First-principles data

Compound	System	Method	Remark	Energy of the transition state relative to the gas-phase reactant [eV]
the reaction Rh(C2H4)2(Cp)* → Rh(cyclo[CCHCHCHCH])(C2H4)2* + H* on Rh(111) precovered with 5.7 NH per nm²	1.57 nm² cell	r2SCAN+rVV10//rev-vdW-DF2	the same calculation in rev-vdW-DF2 missed its lab check on clean surfaces' barriers; any barrier to entering the layer is left out; the slab's lower magnetic state isn't used	-0.35
the reaction Ru(cymene)(chd)* → Ru(cyclo[C(CH(CH3)2)CHCHC(CH2)CHCH])(chd)* + H* on Ru(0001) precovered with 3.8 NH per nm²	1.59 nm² cell, chd: 1,3-cyclohexadiene, cymene: p-cymene	optB88-vdW//rev-vdW-DF2	the same calculation in rev-vdW-DF2 missed its lab check on clean surfaces' barriers; any barrier to entering the layer is left out	-0.61